Computed values

gaseous TiCl4(thf), name: tetrachloro(tetrahydrofuran)titanium by ωB97X-D3(BJ) -> widest Cl–Ti–O angle 178 °